Simulation summary

| compound | symmetry | method | bulk elastic modulus [GPa] | measured |
|---|---|---|---|---|
| YbNi4In | F-43m | r2SCAN meta-GGA | 143 | - |
| anti-Ruddlesden-Popper Ba₄Sb₂O | - | r2SCAN meta-GGA | 38 | - |
| Mn3Al2Te6 | P-31c | r2SCAN meta-GGA | 37 | - |
| Mn2CoSn | Imm2 | r2SCAN meta-GGA | 101 | - |
| paraelectric lithium metaniobate | - | r²SCAN+rVV10 | 164 | LiNbO3 (R3c): bulk modulus = 112 GPa |
| Y₂Se₃ (diyttrium triselenide) | No. 62 | r²SCAN+rVV10 | 74 | - |
| Tl₄Hf₃O₁₂ | No. 2 | GGA-PBEsol | 143 | - |
| LiTlBa2Mg4W2O8(PO4)4 | C2/m | r²SCAN+rVV10 | 68 | - |